Computed values

fourfold F beside Sr in HfO2 at Δμ(O) = −1.6 eV | HSE06 (remark: Fermi level 2 eV below the conduction edge) | defect formation energy (DFE) 0.325 eV